Calculated properties

I41md NbAs(101) on F-43m ZnTe(110) / r2SCAN+rVV10 with HSE06 band edges (remark: this method failed a lab check: a barrier's change between two metals on one substrate) / barrier height ΦBn: 0.64 eV / barrier height ΦBp: 1.39 eV
Pt(111) on Si2N2O(010) (sinoite structure) / r2SCAN+rVV10 with HSE06 band edges / barrier height ΦBn: 4.72 eV
Sb-doped Er3Si5(0001)/Si(111) interface (Sb on Si site), areal density 1.3 × 10¹⁴ cm⁻² / r²SCAN (remark: the Fermi level reaches a band edge; a lone dopant may differ; an idealized interface; this method failed its lab check) / electron barrier height: 0.04 eV / p-type Schottky barrier height: 0.74 eV
I4/mmm Pt2Si(112) on P63/mmc AgAlO2(10-10) / r2SCAN+rVV10 with HSE06 band edges (remark: this method failed a lab check: a barrier's change between two metals on one substrate) / barrier height ΦBn: 1.35 eV / barrier height ΦBp: 1.53 eV
hexagonal TaSi2(10-10)/zinc-blende BeTe(110) interface / r2SCAN+rVV10 with HSE06 band edges (remark: this method failed a lab check: a barrier's change between two metals on one substrate) / barrier height ΦBn: 1.34 eV / barrier height ΦBp: 1.05 eV
P4/mbm Ta3B2(110) on P-3m1 MgBr2(0001) / r2SCAN+rVV10 with HSE06 band edges (remark: this method failed a lab check: a barrier's change between two metals on one substrate) / barrier height ΦBn: 1.68 eV / barrier height ΦBp: 3.78 eV
MnB/SiGe(001) contact / r2SCAN with HSE06 band edges (remark: this method failed its lab check) / barrier height ΦBn: 0.59 eV / barrier height ΦBp: 0.45 eV
YPd3/AlGaN2(000-1) contact / r2SCAN with HSE06 band edges (remark: this method failed its lab check) / barrier height ΦBn: 2.11 eV / barrier height ΦBp: 2.08 eV
monolayer SnS2 on PdTe2 / r2SCAN+rVV10 with HSE06 band edges (remark: this method failed a lab check: a barrier's change between two contacts, against spectra) / barrier height ΦBn: 0.269 eV / barrier height ΦBp: 2.194 eV
B2 YAg(110)/trigonal HfS2(0001) interface / r2SCAN+rVV10 with HSE06 band edges (remark: this method failed a lab check: a barrier's change between two metals on one substrate) / barrier height ΦBn: 0.21 eV / barrier height ΦBp: 1.63 eV
Sc5Sn3/3C-SiC(110) contact / r2SCAN with HSE06 band edges (remark: this method failed its lab check) / barrier height ΦBn: 0.39 eV / barrier height ΦBp: 1.83 eV
rhombohedral PdCoO2(0001)/stannite Ag2ZnSnS4(103) interface / r2SCAN+rVV10 with HSE06 band edges (remark: this method failed a lab check: a barrier's change between two metals on one substrate) / barrier height ΦBn: 0.40 eV / barrier height ΦBp: 0.93 eV